{"formula": "CaFeN", "sg": "P4/mmm", "xc": "r2SCAN meta-GGA", "magnetization M [μB/atom]": 0.00}
{"formula": "Cs₂TlSb₃As₄(100) surface", "sg": "P2₁2₁2₁", "xc": "r²SCAN+rVV10", "surface energy per unit area [J/m²]": 0.21}